Simulation summary

Formula	Space group	Theory	Remark	Net magnetic moment [μB/atom]
MoFeSi	Cmcm	r²SCAN+rVV10	-	0.00
Cu2Si2O5	C2	r²SCAN+U+rVV10	-	0.00
Zr$_{2}$Ba$_{3}$O$_{6}$	I4/mmm	DFT (r2SCAN)	-	0.00
Cu$_{2}$O	C2/m	r²SCAN+U+rVV10	-	0.00
Pt$_{2}$Ni$_{7}$	C2/m	DFT (r2SCAN)	-	0.70
GdGaO3	Pnma	hybrid DFT (HSE06)	-	0.00
Zn15Co16SiO48	P1	hybrid DFT (HSE06)	-	0.00
Al$_{3}$Y$_{2}$LaO$_{9}$	Pnma	DFT (r2SCAN)	-	0.00
Ti$_{5}$Sc$_{2}$O$_{13}$	Cmcm	DFT (r2SCAN)	-	0.00
CdSnSe2	Cmc21	DFT (r2SCAN)	-	0.00
Nb$_{4}$Ru$_{3}$O$_{14}$	P4$_{2}$/mnm	SCAN	the magnetic order is undecided	0.10
GaLa$_{4}$Te$_{3}$	P2/c	r²SCAN+rVV10	-	0.00